DFT results

At the LAK level, an extra O atom at an interstitial site in a stack of monoclinic HfO2(010) between Pt(111) electrodes (1.9 Å from the electrode's outer plane at interface 2, 9.4×10¹³ per cm²) (remark: one site in one model; run without spin; only its sign was checked against measurements) shows a change in n-type Schottky barrier height, ΔSBH_n (positive with rising EWF) of 0.20 eV. At the DFT-HSE06 level, oxygen vacancy in TiN(001)/amorphous SiO2/TiN(001) capacitor stack with 1.7 nm⁻² of additional oxygen (2.0 Å from the electrode's outer plane at interface 1, at a site bonded to 2 Si + 1 Ti, 8.6×10¹³ per cm²) (remark: one site in one model; only its sign was checked against measurements) shows a change in n-type Schottky barrier height, ΔSBH_n (positive with rising EWF) of 0.03 eV. According to LAK, O interstitial in a TaC(001)/monoclinic HfO2(001)/TaC(001) stack (2.6 Å from the electrode's outer plane at interface 1, 7.5×10¹³ per cm²) (remark: one site in one model; the defect moves or rebonds away from this site; includes a wider rearrangement of the stack; only its sign was checked against measurements) has a change in n-type Schottky barrier height, ΔSBH_n (positive with rising EWF) of 0.33 eV. At the DFT-r2SCAN level, F substituting for O in a stack of amorphous Al2O3 sandwiched between TaN(001) electrodes (2.0 Å from the electrode's outer plane at interface 1, at a site bonded to 2 Al + 1 Ta, 8.0×10¹³ per cm²) (remark: one site in one model; only its sign was checked against measurements) shows a change in n-type Schottky barrier height, ΔSBH_n (positive with rising EWF) of -0.22 eV. At the LAK level, Al substituting for W in an amorphous SiO2 capacitor with W(110) electrodes and 1.8 additional O atoms per nm² (in the electrode's outer plane at interface 1, at a site bonded to 2 O + 8 W, 8.8×10¹³ per cm²) (remark: one site in one model; only its sign was checked against measurements) shows a change in n-type Schottky barrier height, ΔSBH_n (positive with rising EWF) of 0.06 eV. At the DFT-r2SCAN level, Mg substituting for Hf in a TiN(001)/monoclinic HfO2(010)/TiN(001) stack carrying 3.7 extra O atoms per nm² (3.2 Å from the electrode's outer plane at interface 1, in the monoclinic HfO2, at a site bonded to 6 O, 9.4×10¹³ per cm²) (remark: one site in one model; only its sign was checked against measurements) shows a change in n-type Schottky barrier height, ΔSBH_n (positive with rising EWF) of 0.21 eV. According to DFT-HSE06, interstitial O in a stack of orthorhombic Hf0.5Zr0.5O2 between W(001) electrodes with 6.0 more O per nm² (in the electrode's outer plane at interface 2, 7.5×10¹³ per cm²) (remark: one site in one model; includes a wider rearrangement of the stack; only its sign was checked against measurements) has a change in n-type Schottky barrier height, ΔSBH_n (positive with rising EWF) of -0.07 eV. According to LAK, Cl substituting for O in a stack of amorphous HfO2 sandwiched between TaN(001) electrodes (2.0 Å from the electrode's outer plane at interface 1, at a site bonded to 3 Hf + 1 Ta, 8.0×10¹³ per cm²) (remark: one site in one model; only its sign was checked against measurements) has a change in n-type Schottky barrier height, ΔSBH_n (positive with rising EWF) of -0.24 eV. At the DFT-PBEsol level, oxygen vacancy in a metal-insulator-metal structure with amorphous Al2O3 and Ru(0001) electrodes (2.1 Å from the electrode's outer plane at interface 1, at a site bonded to 2 Al + 1 Ru, 10.5×10¹³ per cm²) (remark: one site in one model; only its sign was checked against measurements) shows a change in n-type Schottky barrier height, ΔSBH_n (positive with rising EWF) of -0.46 eV. According to DFT-PBEsol, an N vacancy in a stack of amorphous HfO2 and amorphous SiO2 between TiN(001) electrodes with 1.7 more O per nm² (in the electrode's outer plane at interface 1 (with the amorphous HfO2), at a site bonded to 5 Ti, 8.6×10¹³ per cm²) (remark: one site in one model; only its sign was checked against measurements) has a change in n-type Schottky barrier height, ΔSBH_n (positive with rising EWF) of -0.07 eV. According to DFT-HSE06, oxygen vacancy in TaN(001)/amorphous SiO2/TaN(001) capacitor stack with 4.0 nm⁻² of additional oxygen (3.9 Å from the electrode's outer plane at interface 1, in the amorphous SiO2, at a site bonded to 2 Si, 8.0×10¹³ per cm²) (remark: one site in one model; only its sign was checked against measurements) has a change in n-type Schottky barrier height, ΔSBH_n (positive with rising EWF) of 0.06 eV. According to LAK, V_O in an Ru(0001)/a-SiO2/Ru(0001) stack with 1.1 extra O atoms per nm² (3.8 Å from the electrode's outer plane at interface 2, in the amorphous SiO2, at a site bonded to 2 Si, 10.5×10¹³ per cm²) (remark: one site in one model; only its sign was checked against measurements) has a change in n-type Schottky barrier height, ΔSBH_n (positive with rising EWF) of 0.19 eV. At the LAK level, the O vacancy in Mo(110)/m-HfO2(010)/Mo(110) with Δn_O = +5.6 nm⁻² (4.4 Å from the electrode's outer plane at interface 1, in the monoclinic HfO2, at a site bonded to 4 Hf, 9.4×10¹³ per cm²) (remark: one site in one model; only its sign was checked against measurements) shows a change in n-type Schottky barrier height, ΔSBH_n (positive with rising EWF) of -0.01 eV. At the DFT-PBEsol level, an extra N atom at an interstitial site in a stack of monoclinic ZrO2(010) between TiN(001) electrodes (2.0 Å from the electrode's outer plane at interface 1, 9.2×10¹³ per cm²) (remark: one site in one model; the defect moves or rebonds away from this site; the oxide holds a little charge at the Fermi level; only its sign was checked against measurements) shows a change in n-type Schottky barrier height, ΔSBH_n (positive with rising EWF) of 0.33 eV. According to DFT-HSE06, the H-for-O substitution in a metal-insulator-metal structure of orthorhombic Hf0.5Zr0.5O2 with TiN(111) contacts (0.9 Å from the electrode's outer plane at interface 1, at a site bonded to 3 Ti + 1 Zr, 6.3×10¹³ per cm²) (remark: one site in one model; the oxide holds a little charge at the Fermi level; includes a false magnetism of the electrode; only its sign was checked against measurements) has a change in n-type Schottky barrier height, ΔSBH_n (positive with rising EWF) of 0.03 eV. At the DFT-PBEsol level, N on O's site in a stack of amorphous HfO2 between W(110) electrodes (1.1 Å from the electrode's outer plane at interface 1, at a site bonded to 1 Hf + 3 W, 8.8×10¹³ per cm²) (remark: one site in one model; only its sign was checked against measurements) shows a change in n-type Schottky barrier height, ΔSBH_n (positive with rising EWF) of 0.07 eV. According to LAK, Mg-for-Al substitution in the amorphous Al2O3 layer of an Mo(110)-electrode stack (2.9 Å from the electrode's outer plane at interface 1, at a site bonded to 4 O, 8.9×10¹³ per cm²) (remark: one site in one model; includes another atom's leaving its site; includes a wider rearrangement of the stack; another form of the defect shifts it differently; only its sign was checked against measurements) has a change in n-type Schottky barrier height, ΔSBH_n (positive with rising EWF) of -0.20 eV. At the DFT-PBEsol level, La-for-Hf substitution in the amorphous HfO2 layer of an Ru(0001)-electrode stack (2.6 Å from the electrode's outer plane at interface 1, at a site bonded to 5 O + 3 Ru, 10.5×10¹³ per cm²) (remark: one site in one model; includes a wider rearrangement of the stack; only its sign was checked against measurements) shows a change in n-type Schottky barrier height, ΔSBH_n (positive with rising EWF) of 0.34 eV. According to DFT-r2SCAN, Al substituting for Ti in a stack of amorphous Al2O3 sandwiched between TiN(001) electrodes (in the electrode's outer plane at interface 1, at a site bonded to 5 N + 1 O, 8.6×10¹³ per cm²) (remark: one site in one model; only its sign was checked against measurements) has a change in n-type Schottky barrier height, ΔSBH_n (positive with rising EWF) of -0.04 eV. At the DFT-r2SCAN level, Ti substituting for Hf in a stack of amorphous HfO2 sandwiched between Ti3AlC(001) electrodes (2.2 Å from the electrode's outer plane at interface 1, at a site bonded to 1 Al + 5 O, 7.2×10¹³ per cm²) (remark: one site in one model; includes a wider rearrangement of the stack; the oxide holds a little charge at the Fermi level; only its sign was checked against measurements) shows a change in n-type Schottky barrier height, ΔSBH_n (positive with rising EWF) of 0.17 eV. At the LAK level, N-for-O substitution in the amorphous Al2O3 layer of an W(110)-electrode stack (1.4 Å from the electrode's outer plane at interface 1, at a site bonded to 1 Al + 3 W, 8.8×10¹³ per cm²) (remark: one site in one model; only its sign was checked against measurements) shows a change in n-type Schottky barrier height, ΔSBH_n (positive with rising EWF) of 0.08 eV. According to DFT-r2SCAN, F-for-O substitution in the amorphous ZrO2 layer of an Pt(111)-electrode stack (2.4 Å from the electrode's outer plane at interface 1, at a site bonded to 1 Pt + 3 Zr, 9.9×10¹³ per cm²) (remark: one site in one model; includes a wider rearrangement of the stack; another form of the defect shifts it differently; only its sign was checked against measurements) has a change in n-type Schottky barrier height, ΔSBH_n (positive with rising EWF) of -0.02 eV. According to DFT-PBEsol, a V_O in a TiN(001)-electrode stack of amorphous Ta2O5 (2.1 Å from the electrode's outer plane at interface 1, at a site bonded to 2 Ta + 1 Ti, 8.6×10¹³ per cm²) (remark: one site in one model; the oxide holds a little charge at the Fermi level; only its sign was checked against measurements) has a change in n-type Schottky barrier height, ΔSBH_n (positive with rising EWF) of -0.15 eV.